PBEsol ΔSCF on r²SCAN+rVV10 geometries gives a C atom (in C12H31MoN4; bonded to 3 H and C; C-C 1.54 Å; one of 3 alike) of the adsorbed product of the step O-H* + Mo(NtBu)2(NMe2)2 → O-Mo(NtBu)(NHtBu)(NMe2)2* on (101) face of alpha-cristobalite SiO<sub>2</sub> carrying 4.9 hydroxyls per square nanometre as single silanols (areal coverage of 0.61 per square nanometer) (remark: its lab check passed, but had no case like this; the product may have lower forms) a C 1s BE (vs. E<sub>vac</sub> of the adsorbate-free surface, one-point calibration to experiment) of 290.74 eV.